{"compound": "InGaGe2Te6", "space_group": "P312", "method": "r2SCAN+D3(BJ)", "bulk modulus [GPa]": 27}
{"compound": "B8N3P4As", "space_group": "Pmm2, no. 25", "method": "GFN1-xTB (tight binding)", "bulk modulus [GPa]": 206}
{"compound": "PdPtAg7", "space_group": "P-6", "method": "EAM (force field)", "bulk modulus [GPa]": 114}
{"compound": "BaCaZnAs2 (barium calcium zinc arsenide)", "space_group": "Cmc21, no. 36", "method": "PET-MAD-S 1.6 (machine-learned potential)", "bulk modulus [GPa]": 47}
{"compound": "K2RbAg3O6 (potassium rubidium silver oxide)", "space_group": "P2/m, no. 10", "method": "r2SCAN meta-GGA", "bulk modulus [GPa]": 53}
{"compound": "intermetallic Nb3Ni", "space_group": "Pm-3n, no. 223", "method": "SevenNet-0 (machine-learned potential)", "bulk modulus [GPa]": 181}
{"compound": "TiHfU2Cs2Te10", "space_group": "P2/m, no. 10", "method": "PET-OMat-S (machine-learned potential)", "bulk modulus [GPa]": 16}
{"compound": "YScTi2V2Ir4", "space_group": "C222", "method": "r2SCAN meta-GGA", "bulk modulus [GPa]": 173}